## CoPd5 (R32), -3% biaxial strain in the (0001) plane, other dimensions held
PBEsol+SOC results
electronic DOS in a window of about ±0.2 eV centered on the Fermi energy: 1.287 states/eV per atom
maximum local spin moment: 2.103 Bohr magnetons
largest absolute orbital contribution to an atom's magnetic moment: 0.106 Bohr magnetons

## CrCo3S4 (P-43m)
BLYP results
remark: doubtful: the average over energy may be far from the value at the Fermi level itself, and can even change the other way
electronic DOS in a window of about ±0.2 eV centered on the Fermi energy: 0.866 states/eV per atom

## Ni5GaAs (P4/mmm)
LAK results
electronic DOS in a window of about ±0.2 eV centered on the Fermi energy: 0.218 states/eV per atom

## TaMoCo3Cu (R3m)
AM05 results
remark: doubtful: the result may owe much to the strain of another method's geometry
electronic DOS in a window of about ±0.2 eV centered on the Fermi energy: 1.717 states/eV per atom
spin polarization near the Fermi level: -29.04 %
maximum local spin moment: 0.836 Bohr magnetons

## WMn2Ge (P4/mmm), +2.25% biaxial strain in the (001) plane, other dimensions held
r2SCAN-L results
electronic DOS in a window of about ±0.2 eV centered on the Fermi energy: 0.407 states/eV per atom
average Fermi velocity: 3.453 10⁵ m/s
strain energy: 21.96 meV atom⁻¹
average in-plane stress (tensile positive): 11.64 GPa

## MgPdGa (I4mm)
LDA results
electronic DOS in a window of about ±0.2 eV centered on the Fermi energy: 0.280 states/eV per atom
average Fermi velocity: 8.570 10⁵ m/s

## Nb2AlMo (Fm-3m)
r2SCAN results
electronic DOS in a window of about ±0.2 eV centered on the Fermi energy: 1.035 states/eV per atom
average Fermi velocity: 3.120 10⁵ m/s
stiffness matrix element C11: 172.2 GPa
stiffness matrix element C12: 194.9 GPa
stiffness matrix element C44: 73.56 GPa

## PuS (Pm-3m)
PBEsol+SOC results
electronic DOS in a window of about ±0.2 eV centered on the Fermi energy: 1.696 states/eV per atom
maximum local spin moment: 5.173 Bohr magnetons
largest absolute orbital contribution to an atom's magnetic moment: 2.107 Bohr magnetons

## delta-TeSb2, at 1 GPa
r2SCAN+D3(BJ) results
electronic DOS in a window of about ±0.2 eV centered on the Fermi energy: 0.074 states/eV per atom

## TiMo2Mn (F-43m)
PBEsol+SOC results
electronic DOS in a window of about ±0.2 eV centered on the Fermi energy: 0.702 states/eV per atom

## WGeO4 (P4/mmm), at 12 GPa
LAK results
electronic DOS in a window of about ±0.2 eV centered on the Fermi energy: 0.540 states/eV per atom

## ZrNi2Zn3 (P6/mmm)
r2SCAN results
remark: doubtful: the average over energy may be far from the value at the Fermi level itself, and can even change the other way
electronic DOS in a window of about ±0.2 eV centered on the Fermi energy: 0.653 states/eV per atom

## NiNb2Se6 (C2/m)
PBEsol results
electronic DOS in a window of about ±0.2 eV centered on the Fermi energy: 0.256 states/eV per atom

## MoN (molybdenum mononitride) (Pnma), -2.4% uniaxial strain along [001]
HSE06 results
electronic DOS in a window of about ±0.2 eV centered on the Fermi energy: 0.256 states/eV per atom

## Mo4Ir2PtAg (Pmm2), +0.75% biaxial strain in the (001) plane
r2SCAN-L results
electronic DOS in a window of about ±0.2 eV centered on the Fermi energy: 0.592 states/eV per atom

## Mn2Co4AlSn (R-3m), on the lattice of Mn2Co4AlGe
HSE06 results
electronic DOS in a window of about ±0.2 eV centered on the Fermi energy: 0.439 states/eV per atom
spin polarization near the Fermi level: -46.43 %
maximum local spin moment: 3.852 Bohr magnetons